compound; case; functional; remark; result
amorphous Si4O5N2; reaction Si-O + H2O → Si-OH + H-O of one molecule with one Si-O bond, at one 1.62 Å bond picked as typical, with the attacked Si bonded to 4 O, and the leaving O to 2 Si at an angle of 128° to the bond; r2SCAN+rVV10; "a learned potential made the glass; other bonds change too"; ZPE-corrected minus uncorrected reaction energy (both measured from the free gas and the empty glass) 0.11 eV
Ge(100)-(2×1), with one H on each dimer atom; "etch step F2(g) → F (on a further Ge) + F (on the site's own Ge), with none of the surface's bonds parted (the first reaction of F2 near the Ge-Ge back bond of (*Ge)2GeF2; once the site has reacted with 1 HF), 1.28 nm² cell"; r2SCAN+rVV10; -; zero-point energy correction to the reaction energy relative to the separated reactants 0.02 eV
Si0.5Ge0.5(100)-(2×1), with one H on each dimer atom; "etch step (*Ge)(*Si)SiH2 + H(g) → (*Ge)SiH3 + *Si• (H• breaking the Si-Si back bond; once the site has reacted with 1 H2), at a site with one Si that starts bonded to H at 1.49, H at 1.49, Si at 2.35 and Ge at 2.39 Å, whose 2.35 Å bond breaks, 1.22 nm² cell"; r2SCAN+rVV10; one random arrangement of the alloy; zero-point energy correction to the reaction energy relative to the separated reactants 0.19 eV
Si(111), with one H on each top Si atom; etch step (*Si)3Si• + F2(g) → (*Si)3SiF + F(g) (the dangling bond taking F from F2), 1.15 nm² cell; r2SCAN+rVV10; other bonds change too; ZPE(separated products) − ZPE(separated reactants) 0.01 eV
otherwise hydrogen-covered GaN (0001) face with a single Si atom incorporated at the closest equivalent outermost-layer site not directly bonded to the reaction center; reaction CH3* + H* → CH4(g) (recombinative desorption) at two neighbouring top atoms (Ga-CH3 and Ga-H), H on three top atoms in four, 1.05 nm² cell; r2SCAN+rVV10; its electronic state is in doubt; zero-point correction to ΔE_rxn, to the separated products 0.02 eV
amorphous HfO2 network; reaction Hf-O + HBr → Hf-Br + H-O of one molecule with one Hf-O bond, at one 2.08 Å bond picked for a low product, with the attacked Hf bonded to 6 O, and the leaving O to 3 Hf at angles of 111° and 139° to the bond; r2SCAN+rVV10; "a learned potential made the glass; other bonds change too; the molecule falls apart with no barrier"; ZPE-corrected minus uncorrected reaction energy (both measured from the free gas and the empty glass) 0.19 eV
amorphous Zn2SiO4; reaction Si-O + HF → Si-F + H-O of one molecule with one Si-O bond, at one 1.64 Å bond picked for a low transition state, with the attacked Si bonded to 4 O, and the leaving O to 1 Si and 2 Zn at angles of 108° and 125° to the bond; r2SCAN+rVV10; "a learned potential made the glass; other bonds change too; includes a lasting rearrangement of the glass"; ZPE-corrected minus uncorrected reaction energy (both measured from the free gas and the empty glass) 0.12 eV
α-AlF3(01-12) at its sixfold site; ligand transfer F* + Si(CH3)4 → CH3* + SiF(CH3)3, which hands CH3 to a top Al atom (originally bonded to 6 F), 1.92 nm² cell; r2SCAN+rVV10; the product has a lower form; ΔE_ZPE for the reaction, from isolated reactants to isolated products 0.02 eV